Crystal	Case	Theory	Remark	Indium-115 isotropic HFC constant [MHz]	Axial component of the ¹¹⁵In hyperfine tensor, (A∥ − a_iso)/2 [MHz]
bixbyite diindium trioxide	nitrogen–zinc defect pair (N_O–Zn_In), charge +3, spin 1/2, on the In site with 6 O at a mean 2.19 Å, about C1 symmetry, nucleus: In with 6 O at 2.11 to 2.36 Å, 3.43 Å from the atom with the most spin	hybrid DFT (HSE06)	the isotropic part lacks core polarization	33.7	3.88